Computed values

monoclinic ordered Ge1.5Sn1.5N4 (Pm) / PBE0@PBE / computed min. direct gap: 2.679 eV
cubic AlPPb2S6 (Fm-3m) / PET-MAD-S 1.6 (machine-learned potential) / volume: 20.2 Å³ per atom